Simulation summary

With r2SCAN with spin–orbit coupling, we obtain for monoclinic Bi3AsS6 in P21/m (remark: The undoped crystal's own electrons and holes change the coefficient by 10 μV/K or more up to 10¹⁸ per cm³ at 600 K and up to 10²⁰ at 900 K, and the second set's often at heavier doping and lower temperature too. Those values, of which some even have their sign reversed, hang on the gap, and on giving electrons and holes the same relaxation time. r2SCAN usually makes a gap too narrow. HSE06 gives these bands a gap of 0.95 eV) a undoped Seebeck coefficient with scattering by density of states (300 K) of -1015 μV/K.